monoclinic Mo2NbW (space group Pm), biaxially strained by -2% in the (001) plane; PBEsol; lattice parameter a: 5.367 Å; b-axis lattice constant: 4.391 Å; unit-cell edge length c: 5.602 Å; mass per unit volume: 12.48 g/cm³; mean nearest-neighbour distance: 2.675 Å; shortest Mo–neighbor distance in the first coordination shell: 2.672 Å